trigonal Mg3Ge2Te2 (P-3m1) was studied in HSE06 hybrid DFT, where its calculated direct band gap equals 0.80 eV and its calculated SOC-corrected band gap equals 0.18 eV.